DFT results

When tetragonal Cu4PbSrO4 in I-4m2, No. 119 is calculated with WC (remark: doubtful: the cell and its end members may not have kept one structure), the mixing energy relative to SrCu2O2 and PbCu2O2 in the I41/amd structure is -11.48 meV per atom.